First-principles data

CaNi2Sn [R-3m]
functional: r²SCAN
remark: metallic, and in good metals electrons carry most of the heat
ratio of bulk to shear moduli (K/G): 2.10
longitudinal wave speed cL: 4.46 km s⁻¹
vt: 2.41 km s⁻¹
average elastic wave velocity vm: 2.69 km s⁻¹
Debye temperature: 296 K
κL,min: 0.71 W/(m·K)

C19H11NO3 [P-1]
functional: r²SCAN+rVV10
electron DOS mass mde: 5.3 m_e
electron effective density of states (Nc) at 300 K: 3.1e+20 cm⁻³
energy separation to the next conduction band: 0.01 eV
hole effective mass mh*: 11 m_e
hole DOS effective mass: 9.4 m_e
valence-band effective DOS at 300 K: 7.2e+20 cm⁻³

Ba2PdGaAl6 [R-3m]
functional: r²SCAN
number of electrons in occupied 5p states per Ba atom: 6.0
Ba 5p-band center vs. EF (occupied states): -14.29 eV
number of electrons in occupied 4d states per Pd atom: 9.4
Pd 4d-band center vs. EF (occupied states): -4.70 eV
number of electrons in occupied 4s states per Ga atom: 1.1
Ga 4s-band center vs. EF (occupied states): -6.42 eV

BaAgZnF6 [C2]
functional: r²SCAN shifted to the HSE06 gap
refractive index extrapolated to infinite wavelength: 1.54
high-frequency dielectric constant ε∞: 2.38
refractive index at 589 nm: 1.57
long-wavelength birefringence: 0.124
birefringence at 589 nm: 0.151
Abbe number Vd: 22

C12H16O3 [P-1]
functional: r²SCAN+rVV10 shifted to the HSE06 gap
refractive index extrapolated to infinite wavelength: 1.73
high-frequency dielectric constant ε∞: 2.98
refractive index at 589 nm: 1.78
long-wavelength birefringence: 0.363
birefringence at 589 nm: 0.450
Abbe number Vd: 16

Sr2TaVO6 [P21/c]
functional: r²SCAN+U
average Bader charge of Sr: 1.63 e
average Bader charge of Ta: 2.95 e
average Bader charge of V: 1.99 e
average Bader charge of O: -1.37 e

C10H8AgClN2 [C2/c]
functional: r²SCAN+rVV10
ΔEf: -0.04 eV/atom

ZrNb6Cl18 [R-3]
functional: HSE
calculated band gap: 1.26 eV

Pd4CuAu4 [I4/mmm]
functional: r²SCAN
average Bader volume per Pd atom: 15.2 Å3
average Bader volume per Cu atom: 11.3 Å3
average Bader volume per Au atom: 17.3 Å3

Y2GaAlC [P4/mmm]
functional: r²SCAN
V/N: 19.3 Å³ per atom

Sr2Pd5In3 [Ibam]
functional: r²SCAN
ωp: 2.95 eV
vF,rms: 4.18 ×10⁵ m/s
resistivity–mean free path product (ρλ): 26.3 ×10⁻¹⁶ Ω m²
lowest plasma frequency ωp: 2.63 eV
largest intraband plasma frequency: 3.41 eV
product of bulk resistivity and mean free path (ρ0λ) along the optimal axis: 22.3 ×10⁻¹⁶ Ω m²

NaPr4N2I7 [Pna21]
functional: r²SCAN+rVV10
average Bader charge of Na: 0.86 e
average Bader charge of Pr: 1.92 e
average Bader charge of N: -1.72 e
average Bader charge of I: -0.73 e

Ta3S4 [C2/m]
functional: r²SCAN
nearest-neighbour Ta–S distance: 2.45 Å

BaSr2PbI8 [P2/m]
functional: r²SCAN+rVV10
magnitude of the Sr quadrupole coupling constant: 7.71 MHz
highest ν_NQR(Sr): 1.21 MHz
EFG Vzz (Pb): 5.49 ×10²¹ V/m²
Pb quadrupolar asymmetry parameter ηQ: 0.11

CuCrTiSe4 [Imma]
functional: r²SCAN
remark: metallic, and in good metals electrons carry most of the heat
ratio of bulk to shear moduli (K/G): 2.48
longitudinal wave speed cL: 4.71 km s⁻¹
vt: 2.41 km s⁻¹
average elastic wave velocity vm: 2.70 km s⁻¹
Debye temperature: 294 K
κL,min: 0.71 W/(m·K)

KGeH2F8 [P-1]
functional: r²SCAN
calculated band gap: 1.00 eV